Compound & System & Theory & Remark & Result \\
\hline
hfac loss from BOC(CF$_3$)(CHC(CF$_3$)(O))* to give B* and hfac* on Rh(211) & hfac: hexafluoroacetylacetonate & RPBE//rev-vdW-DF2 & the barrier may be too low, as DFT didn't follow the whole path & intrinsic activation energy of the surface step, from the adsorbed reactant 1.00 eV \\
clean Mo(110) & reaction phenol → C6H5O* + H* (by C-H scission), surface cell area 1.12 nm² & optB88-vdW//r²SCAN+rVV10 & not checked against measurements & reaction energy from the separated reactants to the adsorbed products -2.42 eV \\
intermediate in the aqueous cleavage of the Si-O bond of SiF-O at a corner of the cage Si4O6, whose other corners bear H (a cluster model of SiO2) by F⁻ & 3 further explicit waters, etchant at 1 mol/L, associative path; at this point: adduct & B3LYP-D4/C-PCM & - & interatomic distance r(Si-O) for the bond to the departing group 1.802 Å \\
amorphous InGaZnO4 (cooled at 3 K/ps) & H atom (neighbours Zn at 1.68 Å (which has 4 O), Ga at 2.11 Å (5 O); nearest O at 2.34 and 2.36 Å) with the most spin in its sphere at interstitial H (charge 0; as H on metal; nearest metals Zn at 1.7 Å, Ga at 2.1 Å, Ga at 2.6 Å, In at 2.9 Å and In at 3.3 Å) & LAK on r²SCAN geometries & a learned potential made the glass; the structure isn't a minimum in HSE06; this form is never the stable one in HSE06 & A$_{iso}$(¹H) 788 MHz; ¹H hyperfine interaction along the principal axis of weakest coupling 785 MHz; second-strongest principal hyperfine coupling to the hydrogen-1 nucleus 787 MHz; principal value of A(¹H) with the largest magnitude 792 MHz \\